Simulation summary

With HSE06, we obtain for Hf2NbAg (P4/mmm) a DOS within ~0.2 eV of E_F of 0.759 states/eV per atom and a Fermi-surface average of v_F of 4.608 10⁵ m/s.
With PBEsol, we obtain for In4GaAl3As8 (P-4m2) a bulk modulus B_0 of 63 GPa.
With r2SCAN, we obtain for Mo7Ge (Pm-3) a cell volume per atom of 15.5 Å^3/atom.
Calculations on Fr2AgBiCl6 (Fm-3m) with r2SCAN yield an orientationally averaged effective hole mass (harmonic average) of 0.452 m_0.